{"formula": "orthorhombic Ta₆W₅Nb", "sg": "No. 71", "case": "(001) in-plane biaxial strain of -1.5%, no out-of-plane cell relaxation", "xc": "r²SCAN+SOC", "DOS within ~0.4 eV of E_F [states/eV per atom]": 0.820}
{"formula": "Hf2TiSe6", "sg": "C2/m", "case": "-1% uniaxial strain along [010]", "xc": "rev-vdW-DF2", "average volume per atom [Å^3/atom]": 23.6}
{"formula": "VMnGaC", "sg": "P-3m1", "xc": "r2SCAN", "formation energy from the elements [eV per atom]": -0.42}
{"formula": "orthorhombic HfZrTi₆N₈", "sg": "No. 69", "xc": "GFN1-xTB (tight binding)", "average volume per atom [Å^3/atom]": 9.4}